DFT results

r²SCAN gives Rb5NpO6 (C2/m) an electron density of states mass of 37 m_e, an effective density of conduction states at 300 K of 5.8e+21 per cm³, a distance to the next conduction band of 0.90 eV, a hole mass of 4.4 m_e, a hole density of states mass of 8.7 m_e and an effective density of valence states at 300 K of 6.4e+20 per cm³.
r²SCAN gives triclinic Y2WO3(SeO3)3 (P-1) an electron density of states mass of 8.8 m_e, an effective density of conduction states at 300 K of 6.6e+20 per cm³, a distance to the next conduction band of 0.03 eV, a hole mass of 5.7 m_e, a hole density of states mass of 5.8 m_e and an effective density of valence states at 300 K of 3.5e+20 per cm³.
r2SCAN+rVV10 predicts that rhombohedral GeBi2Po4 (R-3m) has an electron density of states mass of 0.094 m_e, an effective density of conduction states at 300 K of 7.2e+17 per cm³, a distance to the next conduction band of 0.38 eV, a hole mass of 0.11 m_e, a hole density of states mass of 0.15 m_e and an effective density of valence states at 300 K of 1.5e+18 per cm³.
r2SCAN+U gives Cs2WF6 (P-3m1) an electron density of states mass of 7.7 m_e, an effective density of conduction states at 300 K of 5.4e+20 per cm³, a distance to the next conduction band of its spin of 2.22 eV, a distance to the conduction bottom of the other spin of 0.89 eV, a hole mass of 33 m_e and a hole density of states mass of 17 m_e.
r²SCAN predicts that monoclinic ordered Zr0.5Ti0.5O2 (P2/c) has an electron density of states mass of 4.2 m_e, an effective density of conduction states at 300 K of 2.2e+20 per cm³, a distance to the next conduction band of 0.00 eV, a hole mass of 2.3 m_e, a hole density of states mass of 3.4 m_e and an effective density of valence states at 300 K of 1.6e+20 per cm³.
r²SCAN predicts that tetragonal GeO2 (I-42d) has an electron density of states mass of 0.49 m_e, an effective density of conduction states at 300 K of 8.6e+18 per cm³, a distance to the next conduction band of 4.42 eV, a hole mass of 5.3 m_e, a hole density of states mass of 14 m_e and an effective density of valence states at 300 K of 1.3e+21 per cm³.
r²SCAN predicts that cubic ordered KHg0.5Zn0.5F3 (Fm-3m) has an electron density of states mass of 0.48 m_e, an effective density of conduction states at 300 K of 8.3e+18 per cm³, a hole mass of 1.1 m_e, a hole density of states mass of 7.1 m_e, an effective density of valence states at 300 K of 4.8e+20 per cm³ and a distance to the next valence band of 0.00 eV.
r2SCAN+rVV10 gives monoclinic Cs3TlIn2Br6 (C2/m) an electron density of states mass of 0.49 m_e, an effective density of conduction states at 300 K of 8.5e+18 per cm³, a distance to the next conduction band of 1.34 eV, a hole mass of 3.6 m_e, a hole density of states mass of 5.2 m_e and an effective density of valence states at 300 K of 3e+20 per cm³.
r²SCAN gives AcWN3 (R3c) an electron density of states mass of 2.5 m_e, an effective density of conduction states at 300 K of 9.9e+19 per cm³, a distance to the next conduction band of 0.16 eV, a hole mass of 1.1 m_e, a hole density of states mass of 2.2 m_e and an effective density of valence states at 300 K of 8.4e+19 per cm³.
r2SCAN+rVV10 gives rhombohedral RbAg2IrCl6 (R-3) an electron density of states mass of 12 m_e, an effective density of conduction states at 300 K of 1.1e+21 per cm³, a distance to the next conduction band of 0.02 eV, a hole mass of 3.5 m_e, a hole density of states mass of 9.1 m_e and an effective density of valence states at 300 K of 6.9e+20 per cm³.
r2SCAN+U predicts that rhombohedral Ni2Fe3Cr(PO4)6 (R3) has an electron density of states mass of 11 m_e, an effective density of conduction states at 300 K of 8.9e+20 per cm³, a distance to the next conduction band of its spin of 0.00 eV, a distance to the conduction bottom of the other spin of 2.01 eV, a hole mass of 4.8 m_e and a hole density of states mass of 3.5 m_e.
r2SCAN+U predicts that monoclinic Rb3U2Ge2O11 (P2_1/c) has an electron density of states mass of 22 m_e, an effective density of conduction states at 300 K of 2.6e+21 per cm³, a distance to the next conduction band of its spin of 0.00 eV, a distance to the conduction bottom of the other spin of 0.01 eV, a hole density of states mass of 24 m_e and an effective density of valence states at 300 K of 2.9e+21 per cm³.
r²SCAN predicts that tetragonal Sb2O2Se (I4/mmm) has an electron density of states mass of 0.22 m_e, an effective density of conduction states at 300 K of 2.5e+18 per cm³, a distance to the next conduction band of 3.37 eV, a hole mass of 0.56 m_e, a hole density of states mass of 2.7 m_e and an effective density of valence states at 300 K of 1.1e+20 per cm³.
r²SCAN predicts that AgRhSe2 (C2/m) has an electron density of states mass of 0.48 m_e, an effective density of conduction states at 300 K of 8.4e+18 per cm³, a distance to the next conduction band of 0.87 eV, a hole mass of 0.86 m_e, a hole density of states mass of 1.8 m_e and an effective density of valence states at 300 K of 6e+19 per cm³.
r2SCAN+U gives monoclinic CrV2O6 (Pc) an electron density of states mass of 5.9 m_e, an effective density of conduction states at 300 K of 3.6e+20 per cm³, a distance to the next conduction band of its spin of 0.00 eV, a distance to the conduction bottom of the other spin of 0.45 eV, a hole mass of 6.5 m_e and a hole density of states mass of 6.8 m_e.
r2SCAN+U predicts that monoclinic SrCr3O(PO4)3 (P2_1/m) has an electron density of states mass of 4.8 m_e, an effective density of conduction states at 300 K of 2.6e+20 per cm³, a distance to the next conduction band of its spin of 0.59 eV, a distance to the conduction bottom of the other spin of 0.00 eV, a hole mass of 9.9 m_e and a hole density of states mass of 7.5 m_e.
r²SCAN gives rhombohedral Bi3O4F (R-3m) an electron density of states mass of 2.5 m_e, an effective density of conduction states at 300 K of 9.9e+19 per cm³, a distance to the next conduction band of 1.12 eV, a hole mass of 2.5 m_e, a hole density of states mass of 4.2 m_e and an effective density of valence states at 300 K of 2.2e+20 per cm³.
r²SCAN gives Na2ScPuS4 (P2/m) an electron density of states mass of 13 m_e, an effective density of conduction states at 300 K of 1.2e+21 per cm³, a distance to the next conduction band of its spin of 0.05 eV, a hole mass of 16 m_e, a hole density of states mass of 7.5 m_e and an effective density of valence states at 300 K of 5.2e+20 per cm³.
r2SCAN+rVV10 predicts that monoclinic Rb5TlI6 (C2/m) has an electron density of states mass of 1.5 m_e, an effective density of conduction states at 300 K of 4.4e+19 per cm³, a distance to the next conduction band of 0.24 eV, a hole mass of 6.2 m_e, a hole density of states mass of 6.3 m_e and an effective density of valence states at 300 K of 4e+20 per cm³.
r2SCAN+rVV10 predicts that orthorhombic SiH2S (Pmmn) has an electron density of states mass of 1.2 m_e, an effective density of conduction states at 300 K of 3.4e+19 per cm³, a distance to the next conduction band of 0.00 eV, a hole mass of 2.6 m_e, a hole density of states mass of 2.9 m_e and an effective density of valence states at 300 K of 1.2e+20 per cm³.
r²SCAN predicts that YbO(OH) (P21/m) has an electron density of states mass of 21 m_e, an effective density of conduction states at 300 K of 2.3e+21 per cm³, a distance to the next conduction band of its spin of 0.00 eV, a hole mass of 4.3 m_e, a hole density of states mass of 6.6 m_e and an effective density of valence states at 300 K of 4.3e+20 per cm³.
r2SCAN+U gives ZnNiAs2O7 (P21/c) an electron density of states mass of 0.35 m_e, an effective density of conduction states at 300 K of 5.3e+18 per cm³, a distance to the next conduction band of its spin of 0.79 eV, a hole mass of 7.1 m_e, a hole density of states mass of 4.6 m_e and an effective density of valence states at 300 K of 2.4e+20 per cm³.
r2SCAN+rVV10 gives PtSn3S8 (R-3m) an electron density of states mass of 0.99 m_e, an effective density of conduction states at 300 K of 2.5e+19 per cm³, a distance to the next conduction band of 1.19 eV, a hole mass of 1.2 m_e, a hole density of states mass of 1.3 m_e and an effective density of valence states at 300 K of 3.9e+19 per cm³.
r²SCAN gives monoclinic KGa2VO6 (C2/c) an electron density of states mass of 2.4 m_e, an effective density of conduction states at 300 K of 9.4e+19 per cm³, a distance to the next conduction band of 0.11 eV, a hole mass of 19 m_e, a hole density of states mass of 17 m_e and an effective density of valence states at 300 K of 1.8e+21 per cm³.